Simulation summary

| crystal | space group | method | result |
|---|---|---|---|
| La3IrIn | P21/m | r2SCAN | EFG Vzz (In) -2.87 ×10²¹ V/m²; ηQ(In) 0.29; In quadrupolar coupling constant CQ (absolute value) 53.7 MHz; highest In NQR frequency 8.88 MHz |
| intermetallic Ba2Pd4CuGa3 | P-4m2 | r2SCAN | EFG Vzz (Ba) -1.95 ×10²¹ V/m²; ηQ(Ba) 0.99; Ba quadrupolar coupling constant CQ (absolute value) 11.1 MHz; highest Ba NQR frequency 6.40 MHz; EFG Vzz (Cu) 1.69 ×10²¹ V/m²; ηQ(Cu) 0.00 |
| tantalum cobalt arsenide (TaCoAs) | Pnma | r2SCAN | EFG Vzz (Ta) -9.33 ×10²¹ V/m²; ηQ(Ta) 0.80; Ta quadrupolar coupling constant CQ (absolute value) 715 MHz; highest Ta NQR frequency 143 MHz; EFG Vzz (Co) 1.64 ×10²¹ V/m²; ηQ(Co) 0.17 |
| C9H9Cl2N3O3S | P-1 | r2SCAN+rVV10 | EFG Vzz (S) 1.00 ×10²¹ V/m²; ηQ(S) 0.98; S quadrupolar coupling constant CQ (absolute value) 1.67 MHz; highest S NQR frequency 0.958 MHz |
| TiNb6Rh | Cmmm | r2SCAN | EFG Vzz (Ti) 3.71 ×10²¹ V/m²; ηQ(Ti) 0.33; Ti quadrupolar coupling constant CQ (absolute value) 22.2 MHz; highest Ti NQR frequency 4.70 MHz; EFG Vzz (Rh) 0.73 ×10²¹ V/m²; ηQ(Rh) 0.82 |
| potassium lanthanum cerium sulfide (K4La3CeS8) | R-3m | r2SCAN+rVV10 | EFG Vzz (La) 5.86 ×10²¹ V/m²; ηQ(La) 0.08; La quadrupolar coupling constant CQ (absolute value) 29.2 MHz; highest La NQR frequency 6.26 MHz |
| calcium mercury titanium oxide (CaHgTi2O6) | C2/c | r2SCAN | EFG Vzz (Ca) 2.65 ×10²¹ V/m²; ηQ(Ca) 0.86; Ca quadrupolar coupling constant CQ (absolute value) 2.61 MHz; highest Ca NQR frequency 0.516 MHz; EFG Vzz (Ti) -2.05 ×10²¹ V/m²; ηQ(Ti) 0.75 |
| potassium scandium molybdenum oxide (K3Sc2MoO6) | C2/m | r2SCAN+U | EFG Vzz (Sc) 2.98 ×10²¹ V/m²; ηQ(Sc) 0.01; Sc quadrupolar coupling constant CQ (absolute value) 15.9 MHz; highest Sc NQR frequency 3.40 MHz; EFG Vzz (Mo) 2.77 ×10²¹ V/m²; ηQ(Mo) 0.04 |